Relaxed structures from a DFT study of N on Si's site at the C core of the Lomer edge dislocation in SiC (F-43m)

They can include metastable forms and reference structures, such as a clean host or a free molecule. Learned potentials proposed many of the starting structures, and made any amorphous part.

The defect in the dipole's cell (C280NSi279, charge +1), relaxed in r2SCAN:
560
Lattice="15.3561 -15.482 -1.5404 15.3562 15.482 1.5401 0 0 12.3218" pbc="T T T"
Si 15.316 -13.811 0
C 16.968 -12.708 0
C 13.921 -12.64 0
Si 15.748 -9.388 0
Si 18.832 -9.44 0
Si 12.734 -9.32 0
Si 9.725 -9.208 0
C 20.432 -8.353 0
C 14.276 -8.267 0
C 17.314 -8.305 0
C 8.186 -8.195 0
C 11.269 -8.209 0
Si 6.646 -5.159 0.001
Si 9.725 -5.164 0
Si 12.735 -5.074 0
Si 15.731 -4.987 0
Si 18.82 -4.947 0
Si 21.965 -4.881 0
Si 25.12 -4.88 0
C 8.188 -4.178 0
C 5.176 -4.053 0.002
C 11.198 -4.065 0
C 14.164 -3.91 0
C 17.214 -3.862 0
C 20.337 -3.793 0
C 26.747 -3.79 0
C 23.541 -3.694 0
Si 7.041 -1.04 0
Si 9.342 -1.048 0
Si 4.175 -0.663 -0.004
Si 12.199 -0.682 0
Si 1.124 -0.574 -0.002
Si 15.249 -0.585 0
Si 18.353 -0.517 0
Si 28.734 -0.511 -0.001
Si 21.546 -0.368 0
Si 25.535 -0.365 -0.001
C 15.069 -14.891 1.545
Si 14.075 -11.557 1.546
Si 17.126 -11.619 1.547
C 18.761 -10.557 1.541
C 12.677 -10.374 1.54
Si 8.185 -7.183 1.54
Si 11.27 -7.189 1.539
Si 14.287 -7.195 1.535
Si 17.326 -7.188 1.534
Si 20.436 -7.204 1.539
Si 23.544 -7.209 1.54
C 6.639 -6.175 1.541
C 9.735 -6.179 1.541
C 12.779 -6.124 1.541
C 15.788 -6.084 1.54
C 18.865 -6.078 1.54
C 21.986 -6.038 1.54
Si 8.188 -3.177 1.542
Si 5.248 -3.008 1.541
Si 11.129 -3.026 1.544
Si 14.04 -2.824 1.541
Si 17.095 -2.758 1.54
Si 20.251 -2.671 1.542
Si 26.831 -2.666 1.54
Si 23.539 -2.539 1.541
C 9.608 -2.057 1.543
C 6.773 -2.047 1.541
C 12.446 -1.764 1.542
C 3.926 -1.742 1.541
C 15.464 -1.674 1.541
C 18.557 -1.614 1.541
C 28.529 -1.605 1.54
C 21.767 -1.485 1.542
C 25.317 -1.479 1.541
Si 6.239 1.438 1.54
Si 10.144 1.43 1.54
Si 3.049 1.612 1.54
Si 13.328 1.595 1.54
Si 16.417 1.661 1.54
Si 19.437 1.757 1.54
Si 27.652 1.764 1.54
Si 22.253 2.083 1.54
Si 24.832 2.084 1.54
C 8.185 2.408 1.54
C 4.781 2.659 1.54
C 11.595 2.652 1.54
C 14.762 2.755 1.54
C 17.814 2.828 1.54
C 20.7 3.046 1.54
C 26.386 3.049 1.54
C 23.543 3.32 1.54
Si 6.625 5.945 1.54
Si 9.754 5.944 1.54
Si 12.903 6.039 1.54
Si 15.983 6.085 1.54
Si 18.992 6.163 1.54
Si 22 6.274 1.54
C 8.187 7.11 1.54
C 11.298 7.128 1.54
C 14.417 7.177 1.54
C 17.454 7.218 1.54
C 20.459 7.275 1.54
Si 18.995 10.414 1.541
Si 12.91 10.534 1.541
Si 15.999 10.495 1.541
C 14.516 11.625 1.541
C 17.566 11.582 1.541
C 15.665 -10.482 1.57
Si 15.315 -13.809 3.089
C 16.951 -12.683 3.107
C 13.935 -12.624 3.098
Si 15.754 -9.364 3.111
Si 18.834 -9.441 3.078
Si 12.734 -9.322 3.076
Si 9.726 -9.209 3.079
C 20.429 -8.354 3.081
C 14.276 -8.267 3.075
C 17.316 -8.302 3.076
C 8.188 -8.196 3.08
C 11.273 -8.211 3.08
Si 6.648 -5.161 3.081
Si 9.729 -5.168 3.083
Si 12.747 -5.089 3.088
Si 15.73 -4.986 3.076
Si 18.809 -4.958 3.083
Si 21.961 -4.884 3.082
Si 25.118 -4.881 3.081
C 8.191 -4.181 3.082
C 5.178 -4.054 3.08
C 11.208 -4.075 3.088
C 14.165 -3.912 3.083
C 17.212 -3.864 3.082
C 20.33 -3.802 3.086
C 26.746 -3.791 3.08
C 23.539 -3.695 3.081
Si 7.04 -1.038 3.081
Si 9.341 -1.044 3.082
Si 4.175 -0.663 3.084
Si 12.199 -0.68 3.081
Si 1.124 -0.574 3.083
Si 15.249 -0.584 3.081
Si 18.353 -0.516 3.081
Si 28.734 -0.511 3.082
Si 21.547 -0.366 3.081
Si 25.535 -0.365 3.082
C 5.899 0.381 3.081
C 10.48 0.372 3.081
C 2.793 0.538 3.089
C 13.577 0.512 3.081
C 16.664 0.574 3.081
C 19.76 0.671 3.081
C 27.335 0.683 3.083
C 22.725 1.066 3.081
C 24.362 1.067 3.08
Si 8.189 3.576 3.08
Si 4.911 3.763 3.08
Si 11.468 3.759 3.08
Si 14.608 3.849 3.08
Si 17.657 3.917 3.08
Si 20.607 4.099 3.08
Si 26.475 4.099 3.079
Si 23.541 4.286 3.08
C 6.596 4.784 3.081
C 9.778 4.781 3.081
C 12.97 4.92 3.081
C 16.066 4.992 3.081
C 19.053 5.107 3.08
C 22.012 5.268 3.08
C 25.073 5.268 3.08
Si 11.296 8.277 3.081
Si 14.406 8.289 3.081
Si 17.443 8.287 3.08
Si 20.457 8.296 3.081
C 9.741 9.446 3.081
C 12.863 9.408 3.081
C 15.943 9.402 3.081
C 18.952 9.366 3.08
Si 14.635 12.727 3.081
Si 17.689 12.668 3.081
C 16.266 13.824 3.081
C 15.068 -14.901 4.622
C 18.762 -10.562 4.62
C 12.675 -10.378 4.617
Si 8.19 -7.185 4.621
Si 11.282 -7.198 4.622
Si 14.328 -7.23 4.618
Si 17.286 -7.213 4.611
Si 20.423 -7.21 4.621
Si 23.537 -7.21 4.62
C 6.643 -6.177 4.621
C 9.745 -6.186 4.623
C 12.806 -6.156 4.64
C 15.786 -6.083 4.619
C 18.843 -6.103 4.637
C 21.976 -6.042 4.622
Si 8.189 -3.177 4.621
Si 5.25 -3.013 4.62
Si 11.129 -3.024 4.623
Si 14.041 -2.823 4.621
Si 17.094 -2.758 4.621
Si 20.25 -2.67 4.622
Si 26.829 -2.668 4.621
Si 23.537 -2.54 4.621
C 9.608 -2.055 4.622
C 6.774 -2.049 4.621
C 3.93 -1.751 4.62
C 12.447 -1.763 4.621
C 15.464 -1.673 4.621
C 18.557 -1.614 4.621
C 28.528 -1.609 4.62
C 21.766 -1.485 4.621
C 25.314 -1.481 4.621
Si 6.238 1.437 4.621
Si 10.144 1.431 4.621
Si 3.043 1.62 4.635
Si 13.328 1.596 4.621
Si 16.417 1.662 4.621
Si 19.437 1.758 4.621
Si 27.652 1.764 4.628
Si 22.254 2.084 4.621
Si 24.831 2.083 4.62
C 8.183 2.409 4.621
C 4.778 2.66 4.622
C 11.595 2.653 4.621
C 14.762 2.756 4.621
C 17.815 2.829 4.621
C 20.701 3.047 4.621
C 26.387 3.048 4.62
C 23.545 3.321 4.621
Si 6.624 5.945 4.62
Si 9.753 5.944 4.62
Si 12.903 6.039 4.621
Si 15.983 6.085 4.621
Si 18.993 6.163 4.621
Si 22 6.274 4.62
C 8.185 7.109 4.621
C 11.297 7.128 4.621
C 14.416 7.177 4.621
C 17.454 7.218 4.621
C 20.46 7.275 4.621
Si 18.996 10.413 4.62
Si 12.91 10.534 4.621
Si 15.999 10.495 4.62
C 14.516 11.625 4.62
C 17.566 11.581 4.62
Si 17.133 -11.597 4.666
Si 14.07 -11.548 4.657
C 15.681 -10.375 4.779
Si 15.315 -13.823 6.161
C 13.913 -12.656 6.161
C 16.973 -12.722 6.161
Si 18.79 -9.475 6.161
Si 12.771 -9.356 6.161
N 15.718 -9.393 6.161
Si 9.745 -9.212 6.161
C 14.443 -8.406 6.161
C 17.165 -8.402 6.161
C 20.384 -8.355 6.161
C 8.202 -8.198 6.161
C 11.316 -8.219 6.161
Si 6.65 -5.162 6.161
Si 9.731 -5.168 6.161
Si 12.746 -5.084 6.161
Si 15.73 -4.987 6.161
Si 18.809 -4.956 6.161
Si 21.959 -4.884 6.161
Si 25.117 -4.882 6.161
C 8.193 -4.181 6.161
C 5.179 -4.056 6.16
C 11.207 -4.072 6.161
C 14.166 -3.912 6.161
C 17.212 -3.864 6.161
C 20.329 -3.8 6.161
C 26.745 -3.791 6.161
C 23.537 -3.696 6.161
Si 7.041 -1.04 6.161
Si 9.341 -1.044 6.161
Si 4.179 -0.673 6.16
Si 12.2 -0.68 6.161
Si 1.126 -0.581 6.161
Si 15.249 -0.583 6.161
Si 18.353 -0.515 6.161
Si 28.731 -0.517 6.161
Si 21.546 -0.366 6.161
Si 25.532 -0.368 6.161
C 5.9 0.379 6.161
C 10.48 0.373 6.161
C 2.798 0.523 6.162
C 13.577 0.512 6.161
C 16.664 0.574 6.161
C 19.76 0.671 6.161
C 27.328 0.674 6.161
C 22.724 1.066 6.161
C 24.361 1.067 6.161
Si 8.188 3.575 6.161
Si 4.915 3.758 6.161
Si 11.468 3.76 6.161
Si 14.608 3.85 6.161
Si 17.657 3.918 6.161
Si 20.608 4.1 6.161
Si 26.472 4.095 6.159
Si 23.542 4.287 6.161
C 6.592 4.783 6.161
C 9.775 4.781 6.161
C 12.969 4.92 6.161
C 16.066 4.992 6.161
C 19.054 5.108 6.161
C 22.014 5.269 6.161
C 25.076 5.269 6.161
Si 11.293 8.277 6.161
Si 14.405 8.289 6.161
Si 17.444 8.287 6.161
Si 20.459 8.296 6.161
C 9.736 9.445 6.161
C 12.861 9.407 6.161
C 15.943 9.401 6.161
C 18.954 9.366 6.16
Si 14.635 12.725 6.161
Si 17.691 12.664 6.161
C 16.267 13.818 6.161
C 15.681 -10.375 7.543
C 15.068 -14.901 7.7
Si 17.133 -11.597 7.656
Si 14.07 -11.548 7.665
C 18.762 -10.562 7.702
C 12.675 -10.378 7.705
Si 8.191 -7.185 7.701
Si 11.282 -7.198 7.7
Si 14.328 -7.23 7.705
Si 17.286 -7.213 7.711
Si 20.423 -7.21 7.701
Si 23.537 -7.21 7.702
C 6.644 -6.177 7.701
C 9.745 -6.186 7.699
C 12.806 -6.156 7.682
C 15.786 -6.083 7.703
C 18.843 -6.104 7.685
C 21.976 -6.042 7.7
Si 8.19 -3.177 7.7
Si 5.251 -3.014 7.701
Si 11.13 -3.024 7.699
Si 14.041 -2.823 7.701
Si 17.094 -2.758 7.701
Si 20.25 -2.67 7.7
Si 26.828 -2.669 7.701
Si 23.537 -2.541 7.701
C 9.609 -2.055 7.7
C 6.774 -2.049 7.701
C 3.93 -1.753 7.701
C 12.447 -1.763 7.701
C 15.464 -1.673 7.701
C 18.556 -1.614 7.701
C 28.528 -1.61 7.701
C 21.766 -1.485 7.701
C 25.314 -1.482 7.701
Si 6.242 1.435 7.701
Si 10.145 1.431 7.701
Si 3.054 1.598 7.701
Si 13.328 1.596 7.701
Si 16.417 1.662 7.701
Si 19.437 1.758 7.701
Si 27.642 1.751 7.701
Si 22.253 2.084 7.701
Si 24.829 2.082 7.701
C 8.184 2.408 7.701
C 4.782 2.656 7.701
C 11.595 2.653 7.701
C 14.762 2.756 7.701
C 17.815 2.829 7.701
C 20.701 3.047 7.701
C 26.386 3.047 7.701
C 23.544 3.321 7.701
Si 6.605 5.939 7.701
Si 9.746 5.942 7.701
Si 12.901 6.039 7.701
Si 15.983 6.085 7.701
Si 18.995 6.163 7.701
Si 22.007 6.274 7.701
C 8.169 7.109 7.701
C 11.292 7.128 7.701
C 14.415 7.178 7.701
C 17.455 7.218 7.701
C 20.465 7.275 7.701
Si 18.997 10.412 7.701
Si 12.909 10.533 7.701
Si 15.999 10.494 7.701
C 14.515 11.623 7.701
C 17.567 11.579 7.701
Si 15.315 -13.81 9.233
C 16.951 -12.683 9.215
C 13.935 -12.624 9.224
Si 15.754 -9.364 9.211
Si 18.834 -9.441 9.244
Si 12.734 -9.322 9.246
Si 9.726 -9.208 9.243
C 20.429 -8.354 9.241
C 14.276 -8.267 9.247
C 17.316 -8.302 9.246
C 8.188 -8.195 9.242
C 11.273 -8.211 9.242
Si 6.649 -5.162 9.241
Si 9.729 -5.168 9.239
Si 12.747 -5.089 9.234
Si 15.73 -4.986 9.246
Si 18.809 -4.958 9.238
Si 21.961 -4.884 9.24
Si 25.118 -4.881 9.241
C 8.192 -4.181 9.24
C 5.179 -4.056 9.241
C 11.208 -4.075 9.234
C 14.165 -3.912 9.239
C 17.212 -3.864 9.24
C 20.33 -3.802 9.236
C 26.746 -3.791 9.241
C 23.538 -3.696 9.241
Si 7.041 -1.04 9.241
Si 9.341 -1.045 9.24
Si 4.179 -0.673 9.242
Si 12.199 -0.681 9.241
Si 1.126 -0.581 9.241
Si 15.25 -0.584 9.241
Si 18.353 -0.516 9.241
Si 28.731 -0.517 9.241
Si 21.547 -0.366 9.241
Si 25.532 -0.368 9.242
C 5.9 0.378 9.241
C 10.48 0.372 9.241
C 2.798 0.523 9.241
C 13.577 0.512 9.241
C 16.664 0.574 9.241
C 19.76 0.671 9.241
C 27.328 0.674 9.241
C 22.724 1.066 9.241
C 24.362 1.067 9.242
Si 8.188 3.575 9.242
Si 4.915 3.758 9.242
Si 11.467 3.759 9.242
Si 14.608 3.85 9.242
Si 17.657 3.918 9.242
Si 20.608 4.1 9.241
Si 26.472 4.095 9.243
Si 23.542 4.287 9.241
C 6.592 4.783 9.242
C 9.775 4.781 9.242
C 12.969 4.92 9.242
C 16.066 4.992 9.242
C 19.054 5.108 9.242
C 22.014 5.269 9.241
C 25.076 5.269 9.242
Si 11.293 8.277 9.242
Si 14.405 8.289 9.242
Si 17.444 8.287 9.241
Si 20.459 8.296 9.241
C 9.736 9.445 9.241
C 12.861 9.407 9.241
C 15.943 9.401 9.241
C 18.954 9.366 9.241
Si 14.635 12.723 9.241
Si 17.691 12.663 9.241
C 16.267 13.816 9.241
C 15.069 -14.891 10.777
Si 14.075 -11.557 10.776
Si 17.126 -11.619 10.775
C 18.761 -10.557 10.78
C 15.665 -10.482 10.752
C 12.677 -10.374 10.782
Si 8.185 -7.183 10.782
Si 11.27 -7.189 10.783
Si 14.287 -7.195 10.787
Si 17.326 -7.188 10.788
Si 20.436 -7.204 10.782
Si 23.544 -7.209 10.782
C 6.639 -6.175 10.782
C 9.735 -6.179 10.782
C 12.779 -6.124 10.781
C 15.788 -6.084 10.782
C 18.865 -6.078 10.782
C 21.986 -6.037 10.782
Si 8.189 -3.178 10.781
Si 5.25 -3.013 10.782
Si 11.13 -3.026 10.778
Si 14.04 -2.824 10.781
Si 17.095 -2.759 10.782
Si 20.251 -2.671 10.78
Si 26.83 -2.668 10.782
Si 23.539 -2.54 10.781
C 9.609 -2.057 10.779
C 6.774 -2.049 10.781
C 3.929 -1.751 10.782
C 12.446 -1.764 10.781
C 15.464 -1.674 10.781
C 18.557 -1.614 10.781
C 28.529 -1.609 10.782
C 21.767 -1.485 10.78
C 25.315 -1.481 10.782
Si 6.239 1.436 10.781
Si 10.144 1.43 10.782
Si 3.043 1.62 10.768
Si 13.328 1.595 10.782
Si 16.417 1.661 10.782
Si 19.437 1.757 10.781
Si 27.652 1.764 10.774
Si 22.254 2.084 10.781
Si 24.831 2.083 10.782
C 8.183 2.408 10.782
C 4.779 2.659 10.78
C 11.595 2.653 10.782
C 14.762 2.755 10.782
C 17.815 2.828 10.782
C 20.701 3.047 10.781
C 26.387 3.048 10.782
C 23.545 3.321 10.781
Si 6.624 5.944 10.783
Si 9.753 5.944 10.782
Si 12.903 6.039 10.782
Si 15.983 6.085 10.782
Si 18.993 6.163 10.782
Si 22 6.274 10.782
C 8.185 7.109 10.782
C 11.297 7.128 10.782
C 14.416 7.178 10.782
C 17.454 7.218 10.782
C 20.46 7.275 10.782
Si 18.996 10.412 10.782
Si 12.909 10.533 10.782
Si 15.999 10.494 10.782
C 14.515 11.624 10.782
C 17.567 11.579 10.782
C 5.9 0.38 12.322
C 10.479 0.371 12.322
C 2.793 0.538 12.314
C 13.576 0.511 12.322
C 16.664 0.573 12.322
C 19.76 0.67 12.322
C 27.335 0.682 12.319
C 22.724 1.065 12.322
C 24.362 1.067 12.322
Si 8.189 3.576 12.322
Si 4.912 3.763 12.322
Si 11.468 3.759 12.322
Si 14.608 3.849 12.322
Si 17.657 3.917 12.322
Si 20.607 4.099 12.322
Si 26.475 4.099 12.323
Si 23.541 4.286 12.322
C 6.596 4.784 12.322
C 9.778 4.781 12.322
C 12.97 4.92 12.322
C 16.066 4.992 12.322
C 19.053 5.107 12.322
C 22.012 5.268 12.322
C 25.073 5.268 12.322
Si 11.296 8.277 12.322
Si 14.406 8.289 12.322
Si 17.443 8.287 12.322
Si 20.457 8.296 12.322
C 9.741 9.446 12.322
C 12.863 9.408 12.322
C 15.943 9.402 12.322
C 18.953 9.367 12.323
Si 14.635 12.725 12.322
Si 17.69 12.664 12.322
C 16.267 13.818 12.322
